Computed values

monoclinic (P21/c) HfO2 with Sc on 6.25% of the cation sites and compensating vacancies on 1.56% of the O sites, stress-free, one quasi-random Hf30Sc2O63 cell
functional: r2SCAN+rVV10
remark: not checked against measurements
mean optical permittivity: 4.54